First-principles data

Q: What does DFT (r2SCAN) give for the vacancy-nitrogen pair (Va_{C}–N_{C}) in 4H-carborundum (4H, q = -1, sites: C (4 Si at 1.89 Å) and C (4 Si at 1.88–1.90 Å)) (remark: such values missed their lab check)?
A: The mean initial-state C 1s binding energy shift of 2 atoms at 2.7 Å from the defect centre, relative to the pristine crystal is -0.49 eV, the mean initial-state C 1s binding energy shift of 2 atoms at 3.6 Å from the defect centre, relative to the pristine crystal is -0.62 eV, the initial-state C 1s core-level binding energy shift relative to the pristine crystal for an atom 3.8 Å from the defect center is -0.35 eV, the mean initial-state C 1s binding energy shift of 2 atoms at 4.0 Å from the defect centre, relative to the pristine crystal is -0.11 eV, the mean initial-state C 1s binding energy shift of 2 atoms at 4.3 Å from the defect centre, relative to the pristine crystal is -0.59 eV and the mean initial-state C 1s binding energy shift of 2 atoms at 4.4 Å from the defect centre, relative to the pristine crystal is -0.29 eV.